Calculated properties

We ran GAM on hexagonal Al$_{3}$FeZr$_{2}$ (P6$_{3}$/mmc, no. 194) (remark: not the ground state) and found that its density of states within about 0.4 eV of the Fermi level is 0.947 states/eV per atom, its spin polarisation near the Fermi level is -10.58 % and its largest spin moment on one atom is 2.255 μB.
When neutral interstitial As in orthorhombic Sc$_{3}$CAs (Cmcm, no. 63) (30-atom supercell) is calculated with DFT (PBEsol), the density of states within about 0.4 eV of the Fermi level is 0.663 states/eV per atom.
We ran HISS on vanadium on the Ti site (site 1 of 4) in tetragonal Al$_{11}$ZnTi$_{4}$ (P4mm, no. 99) (doped with 12.5% vanadium) and found that its density of states within about 0.4 eV of the Fermi level is 0.249 states/eV per atom.
When Au on the Ni site in L12 Ni$_{3}$Ge (doped with 4.17% gold) is calculated with HISS, the density of states within about 0.4 eV of the Fermi level is 0.271 states/eV per atom.
When a neutral In vacancy in NaIn3 (Pm-3m) (32-atom cell) is calculated with DFT-LDA, the density of states within about 0.4 eV of the Fermi level is 0.409 states/eV per atom.
We ran DFT-LDA on Ag substituting for Pd (site 3 of 4) in Pd9NiIn2 (P4/mmm) (1 in 18) and found that its density of states within about 0.4 eV of the Fermi level is 1.067 states/eV per atom.
We ran r2SCAN meta-GGA on Br on the Te site in trigonal RuZr$_{6}$Te$_{2}$ (P31m, no. 157) (sublattice concentration 1/6) and found that its density of states within about 0.4 eV of the Fermi level is 0.741 states/eV per atom.
When orthorhombic Pt$_{2}$Ru$_{2}$Mo$_{2}$WTa (Cmmm, no. 65) is calculated with r2SCAN+SOC, the density of states within about 0.4 eV of the Fermi level is 0.621 states/eV per atom.